CeCoGe (cerium cobalt germanide) [P4/nmm] was studied in r2SCAN, where its real permittivity ε′ at 633 nm equals -2.2 and its optical dielectric constant (imaginary part, 633 nm) equals 18.
Within r²SCAN+rVV10, Cs2AgU3S8 (cesium silver uranium sulfide) [Cm] is found to have a volume of 32.1 Å^3/atom.
Within HSE06, RbLiMgSe2 (rubidium lithium magnesium selenide) [C2/m] is found to have a calculated band gap of 3.55 eV.
Within r2SCAN, YPd2Zn10 intermetallic [Fmmm] is found to have an avg. Bader vol. (Y) of 16.0 Å³, an avg. Bader vol. (Pd) of 17.9 Å³ and an avg. Bader vol. (Zn) of 15.0 Å³.